With r2SCAN, we obtain for an O atom (bonded to 4 Zn; 3.45 Å from the defect) at an O vacancy (charge 0; the missing O was bonded to 1 Ga and 2 Zn; nearest metals Ga at 1.5 Å, Zn at 1.7 Å, Zn at 2.2 Å, Zn at 3.1 Å and Zn at 3.2 Å) in amorphous 1:1:4 indium-gallium-zinc oxide (remark: such values missed their lab check; a learned potential made the glass; the sign means little, as η is near 1) a NQCC C_Q for ¹⁷O of -1.33 MHz and an EFG asymmetry parameter η of 0.93. Calculations on an O atom (bonded to 1 Ga and 3 Zn; 2.77 Å from the defect) at an O vacancy (charge 0; the missing O was bonded to 5 Zn; nearest metals Zn at 1.9 Å, Zn at 2.0 Å, Zn at 2.1 Å, Zn at 2.4 Å and Zn at 2.6 Å) in amorphous oxide of Ga and Zn in the atomic ratio 1:5 with HSE06 on r2SCAN geometries (remark: such values missed their lab check; a learned potential made the glass) yield a NQCC C_Q for ¹⁷O of -3.52 MHz. Calculations on an O atom (bonded to 3 In and 1 Zn at 2.04 to 2.33 Å) in amorphous 2:1:3 indium-gallium-zinc oxide (defect-free quenched configuration #5) with r2SCAN (remark: such values missed their lab check; a learned potential made the glass) yield a NQCC C_Q for ¹⁷O of -3.81 MHz and an EFG asymmetry parameter η of 0.68. Calculations on an O atom (bonded to 1 Ga and 3 Zn; 3.32 Å from the defect) at interstitial H (charge -1; as a hydroxyl; nearest metals Ga at 2.3 Å, Zn at 2.4 Å, Zn at 2.6 Å, Zn at 2.7 Å and Zn at 3.0 Å) in amorphous oxide of Ga and Zn in the atomic ratio 1:2 with LAK on r2SCAN geometries (remark: such values missed their lab check; a learned potential made the glass; metals trap two of the electrons, and in HSE06 such forms are almost never as stable as charge +1; includes a lasting rearrangement of the glass) yield a NQCC C_Q for ¹⁷O of -1.84 MHz. With HSE06 on r2SCAN geometries, we obtain for an O atom (bonded to 3 In and 1 Zn at 1.97 to 2.37 Å) in amorphous oxide of In and Zn in the atomic ratio 2:1 (defect-free quenched configuration #7) (remark: such values missed their lab check; a learned potential made the glass) a NQCC C_Q for ¹⁷O of -3.87 MHz. Calculations on an O atom (bonded to 2 In, 1 Ga and 1 Zn; 3.42 Å from the defect) at an O vacancy (charge 0; the missing O was bonded to 2 Ga; nearest metals Ga at 1.7 Å, Ga at 1.7 Å, Zn at 2.7 Å, Ga at 2.9 Å and Zn at 3.1 Å) in amorphous In-Ga-Zn oxide (In:Ga:Zn = 1:4:1) with LAK on r2SCAN geometries (remark: such values missed their lab check; a learned potential made the glass) yield a NQCC C_Q for ¹⁷O of -3.13 MHz. With r2SCAN, we obtain for an O atom (bonded to 3 In and 1 Zn; to 3 In without the defect; 3.90 Å from the defect) at interstitial H (charge +1; as a hydroxyl; nearest metals Zn at 2.3 Å, Zn at 2.5 Å, In at 2.6 Å, In at 2.8 Å and In at 2.8 Å) in amorphous 3:1:1 indium-gallium-zinc oxide (remark: such values missed their lab check; a learned potential made the glass; includes a lasting rearrangement of the glass) a NQCC C_Q for ¹⁷O of 2.19 MHz and an EFG asymmetry parameter η of 0.81. Calculations on an O atom (bonded to 4 Zn; 2.41 Å from the defect) at interstitial H (charge -1; as a hydroxyl; nearest metals Zn at 2.4 Å, Zn at 2.4 Å, Zn at 2.7 Å, Zn at 2.8 Å and Zn at 2.9 Å) in amorphous oxide of In and Zn in the atomic ratio 1:3 with r2SCAN (remark: such values missed their lab check; a learned potential made the glass; it may ionize in a larger cell; metals trap two of the electrons, and in HSE06 such forms are almost never as stable as charge +1; includes a lasting rearrangement of the glass) yield a NQCC C_Q for ¹⁷O of -1.64 MHz and an EFG asymmetry parameter η of 0.47. Calculations on an O atom (bonded to 1 In and 3 Zn at 1.93 to 2.32 Å) in amorphous oxide of In and Zn in the atomic ratio 1:5 (defect-free quenched configuration #6) with HSE06 on r2SCAN geometries (remark: such values missed their lab check; a learned potential made the glass) yield a NQCC C_Q for ¹⁷O of 2.05 MHz. With r2SCAN, we obtain for an O atom (bonded to 2 In and 1 Ga; 3.16 Å from the defect) at an O vacancy holding two H (charge +2; as one H on metal and a hydroxyl; the missing O was bonded to 2 In and 1 Ga; nearest metals In at 2.0 Å, In at 2.1 Å, Ga at 2.8 Å, Ga at 3.0 Å and Ga at 3.4 Å) in amorphous 3:2:1 indium-gallium-zinc oxide (remark: such values missed their lab check; a learned potential made the glass) a NQCC C_Q for ¹⁷O of 3.65 MHz and an EFG asymmetry parameter η of 0.52. Calculations on an O atom (bonded to 3 In; 3.89 Å from the defect) at interstitial H (charge -1; as a hydroxyl; nearest metals Zn at 2.4 Å, In at 2.6 Å, In at 2.9 Å, In at 3.0 Å and In at 3.0 Å) in amorphous oxide of In and Zn in the atomic ratio 5:1 with LAK on r2SCAN geometries (remark: such values missed their lab check; a learned potential made the glass; the structure isn't a minimum in HSE06; it may ionize in a larger cell; metals trap two of the electrons, and in HSE06 such forms are almost never as stable as charge +1; includes a lasting rearrangement of the glass) yield a NQCC C_Q for ¹⁷O of 4.30 MHz. Calculations on an O atom (bonded to 1 In and 2 Ga; 2.15 Å from the defect) at an O vacancy (charge 0; the missing O was bonded to 1 In and 2 Ga; nearest metals Ga at 1.3 Å, Ga at 1.4 Å, In at 2.6 Å, Ga at 3.3 Å and In at 3.7 Å) in amorphous In-Ga oxide (In:Ga = 1:5) with HSE06 on r2SCAN geometries (remark: such values missed their lab check; a learned potential made the glass) yield a NQCC C_Q for ¹⁷O of 6.09 MHz. With LAK on r2SCAN geometries, we obtain for an O atom (bonded to 3 In; 2.76 Å from the defect) at interstitial H (charge -1; as a hydroxyl; nearest metals Ga at 2.5 Å, In at 2.7 Å, In at 2.8 Å, In at 3.0 Å and In at 3.1 Å) in amorphous In-Ga oxide (In:Ga = 2:1) (remark: such values missed their lab check; a learned potential made the glass; it may ionize in a larger cell; metals trap two of the electrons, and in HSE06 such forms are almost never as stable as charge +1; includes a lasting rearrangement of the glass) a NQCC C_Q for ¹⁷O of 6.17 MHz. Calculations on an O atom (bonded to 3 Ga at 1.86 to 1.93 Å) (the higher in coupling of 2 such) in amorphous oxide of Ga and Zn in the atomic ratio 5:1 (defect-free quenched configuration #7) with r2SCAN (remark: such values missed their lab check; a learned potential made the glass) yield a NQCC C_Q for ¹⁷O of 4.88 MHz and an EFG asymmetry parameter η of 0.50. With LAK on r2SCAN geometries, we obtain for an O atom (bonded to 1 In and 2 Ga; 2.84 Å from the defect) at an O vacancy holding two H (charge 0; as two H on metals; the missing O was bonded to 1 In, 1 Ga and 1 Zn; nearest metals Zn at 1.8 Å, Ga at 2.1 Å, In at 2.6 Å, Ga at 3.1 Å and Ga at 3.2 Å) in amorphous 1:2:1 indium-gallium-zinc oxide (remark: such values missed their lab check; a learned potential made the glass) a NQCC C_Q for ¹⁷O of 5.11 MHz. With r2SCAN, we obtain for an O atom (bonded to 3 Ga; 3.60 Å from the defect) at an O vacancy (charge +2; the missing O was bonded to 2 In and 2 Ga; nearest metals Ga at 2.0 Å, Ga at 2.1 Å, In at 2.4 Å, In at 2.5 Å and Ga at 3.2 Å) in amorphous oxide of In and Ga in the atomic ratio 1:1 (remark: such values missed their lab check; a learned potential made the glass) a NQCC C_Q for ¹⁷O of 6.01 MHz and an EFG asymmetry parameter η of 0.18.